Within HSE12s, ScZrFeGe₂ (scandium zirconium iron germanide) (C2/m, #12) is found to have a V/N of 17 Å^3/atom.
Within PBEsol, the neutral Cu vacancy in Rb₂CuF₅ (rubidium copper fluoride) (P4/mmm, #123) (32-site supercell) (remark: doubtful: the moment doesn't fit the electron count, so bands are partly filled on this k-mesh) is found to have a total spin moment per cell of 1.514 μB and a highest spin magnetic moment among all atomic sites of 0.934 μB.
ScCuS₂ (scandium copper sulfide) (P3m1, #156) was studied in PBEsol, where its C44 equals 31.61 GPa, its isotropic Poisson ratio (VRH) equals 0.315, its polycrystalline longitudinal sound velocity equals 6.079 km s⁻¹, its S-wave velocity of the polycrystalline material equals 3.162 km s⁻¹ and its Debye temperature from elastic constants equals 405.6 K.
The neutral Pd vacancy (next to 2 As and 2 Ge) in AsGe₃La₂Pd₄ (P4mm, #99) (30-site supercell) was studied in PBEsol, where its density of electronic states g(E) within roughly 0.4 eV on either side of the Fermi level equals 0.533 states/eV per atom.